Calculated properties

[r²SCAN+U] Ba₂Eu₃Cu₂Mn₂O₁₂ [I4/mmm]: nearest neighbours (Mn–O) = 1.83 Å, nearest neighbours (Cu–O) = 1.94 Å, nearest neighbours (Eu–O) = 2.32 Å, nearest neighbours (Ba–O) = 2.75 Å
[DFT (r2SCAN)] Sr₂ScSnO₆ [Fm3̄m]: wavelength (dip in reflectance) = 730 nm, reflectance (dip in reflectance) = 1 %
[DFT (r2SCAN)] Ni₂RuInB [P4/mmm]: bulk modulus = 201 GPa
[DFT (r2SCAN)] Zr₂PdAl₃ [P6₃/mmc]: quadrupole coupling size (Pd) = 57.3 MHz, highest NQR line (Pd) = 17.2 MHz, field gradient Vzz (Al) = 1.23 ×10²¹ V/m², field gradient's asymmetry (Al) = 0.76, quadrupole coupling size (Al) = 4.34 MHz, highest NQR line (Al) = 1.20 MHz
[r²SCAN+rVV10] Al(SH)Se [Cm]: theoretical least direct gap = 2.60 eV
[DFT (r2SCAN)] Nb₁₂Ge₃As [Pmmm]: interband ε2 (3 eV) = 21, interband ε2 (5 eV) = 11
[DFT (r2SCAN)] LaScCu₂Ge₂ [P3̄m1]: permittivity at 633 nm (ε1) = 6.4, permittivity at 633 nm (ε2) = 15
[r²SCAN+rVV10 shifted to the HSE06 gap] C7H10B2O5 [P-1]: refractive index at 589 nm (at 53° from a) = 1.50, refractive index at 589 nm (at 49° from b) = 1.81, refractive index at 589 nm (at 35° from c) = 1.85